DFT results

Formula  Symmetry  System  Functional  Remark  Result
Fe2K2Rb4O5  No. 8  neutral O-site vacancy (V(O)) (site 2 of 3), simulation box of 26 atoms  DFT-PBEsol  -  net magnetic moment of the simulation cell (spin only) 2 μ_B; maximum local spin moment 2.968 μ_B
wurtzite-stannite Cu2MgSiS4  -  Ir-for-Mg substitution (Ir(Mg)), site fraction 1/4  DFT-r2SCAN  -  net magnetic moment of the simulation cell (spin only) 1 μ_B; maximum local spin moment 0.520 μ_B
ZrGeO4  I41/a  Co substituting for Zr, 25% Co  PBEsol+SOC  -  net magnetic moment of the simulation cell (spin only) 4.994 μ_B; maximum local spin moment 3.027 μ_B; maximum magnitude of the site-projected orbital moment 0.069 μ_B
RuLa2CaO6  No. 14  neutral interstitial La (La(i)), simulation box of 40 atoms  DFT-PBEsol  -  net magnetic moment of the simulation cell (spin only) 5 μ_B; maximum local spin moment 1.148 μ_B
Sr2ScRuO6  R-3  neutral Ru-on-Sr antisite, 30-atom cell  r2SCAN+D3(BJ)  not the ground state  net magnetic moment of the simulation cell (spin only) 7 μ_B; maximum local spin moment 1.702 μ_B
ordered CdSe0.75Te0.25  No. 156  Bi-for-Se substitution (Bi(Se)) (site 1 of 6), site fraction 1/18  DFT (LDA)  doubtful  net magnetic moment of the simulation cell (spin only) 0.433 μ_B; maximum local spin moment 0.200 μ_B
AuCsC2  No. 123  B-for-C substitution (B(C)), site fraction 1/32  DFT-r2SCAN  -  net magnetic moment of the simulation cell (spin only) 1 μ_B; maximum local spin moment 0.188 μ_B
LN-type zinc metatitanate  -  W-for-Zn substitution (W(Zn)), site fraction 1/8  DFT-r2SCAN  -  net magnetic moment of the simulation cell (spin only) 2 μ_B